Within SCAN, Cs$_{2}$O (space group No. 166) (remark: doubtful: it includes the strain energy of another functional's geometry) is found to have a formation enthalpy of -1.16 eV/atom. In the lab, Cs2O (hexagonal, R-3m) shows a formation enthalpy of -346 kJ/mol, or -1.195 eV/atom (298 K).

CdNb$_{2}$O$_{6}$ (space group No. 12) (-3.6% biaxial strain in the (001) plane) was studied in GGA-PBEsol, where its 50th-percentile optical transition energy equals 7.408 eV, its strain energy per atom equals 24.10 meV per atom and its average in-plane normal stress (+ tensile, − compressive) equals -7.865 GPa.

NbVReMoB$_{4}$ (space group No. 38) (-0.5% biaxial strain in the (100) plane) was studied in GGA-PBEsol, where its DOS within ~0.4 eV of E$_{F}$ equals 0.425 states/eV per atom, its strain energy per atom equals 1.004 meV per atom and its average in-plane normal stress (+ tensile, − compressive) equals -3.164 GPa.

VNi$_{2}$Ga (space group No. 123) was studied in MACE-MPA-0 (machine-learned potential), where its lowest zone-center optical phonon frequency (negative if imaginary) equals 113.5 1/cm.

Within GGA-PBEsol, Ba$_{3}$Sn$_{2}$O$_{7}$ (space group No. 65) (-1.6% biaxial strain in the (100) plane) is found to have a mean atomic volume of 15.1 Å3/atom.

Within GGA-PBEsol, Ta$_{2}$HfGe$_{3}$C$_{6}$ (space group No. 156) is found to have a formation enthalpy of 0.28 eV/atom.

Within MACE-MPA-0 (machine-learned potential), MoCo$_{5}$ (space group No. 65) (+3% biaxial strain in the (100) plane) is found to have a mean atomic volume of 11.7 Å3/atom.

Ti$_{2}$V$_{2}$C$_{3}$ (space group No. 160) was studied in r²SCAN, where its lattice constant a equals 3.010 Å, its lattice constant c equals 28.48 Å, its density equals 5.210 g/cm3, its mean NN distance equals 2.052 Å, its minimum first-shell coordination distance d$_{min}$ of C equals 1.976 Å and its maximum distance from C to its first-shell neighbors equals 2.246 Å.

Within r2SCAN-L, TiNiAgAl (space group No. 216) is found to have a mean atomic volume of 14.5 Å3/atom.

Within r²SCAN, Ba$_{2}$Zr$_{2}$N$_{5}$ (space group No. 123) is found to have a mean atomic volume of 17.7 Å3/atom.

TaRh$_{3}$Co$_{3}$Al (space group No. 38) (+1.5% shear strain between [001] and [010]) was studied in TPSS, where its DOS within ~0.2 eV of E$_{F}$ equals 0.873 states/eV per atom.

Within r²SCAN, OsTlBr6 (space group R-3m) (-1.5% uniaxial strain along [11-20]) is found to have a m$_{h}$* (harmonic average over directions) of 1.392 m0 and a maximum site-projected spin moment of 1.987 μB.